{"formula": "low-density amorphous structure of InGaZnO4 at 5.24 grams per cubic centimetre", "case": "In atom (bonded to 5 O at 2.04 to 2.14 Å), defect-free, quenched sample 4", "xc": "r2SCAN with semicore states", "remark": "such values missed their lab check, which had only other elements; a learned potential made the glass", "C_Q (e²qQ/h) of ¹¹⁵In [MHz]": 242}